Computed values

1. underdense amorphous InGaZnO$_{4}$ of density 4.75 g/cm³, Ga atom (bonded to 4 O; 3.53 Å from the defect) at an O vacancy (charge 0; the missing O was bonded to 2 In, 1 Ga and 1 Zn; nearest metals Ga at 2.0 Å, Zn at 2.5 Å, In at 2.6 Å, In at 2.9 Å and Zn at 3.3 Å): r²SCAN (remark: such values missed their lab check; a learned potential made the glass) nuclear quadrupole coupling constant C_Q of ⁷¹Ga 16.8 MHz, η (EFG) 0.40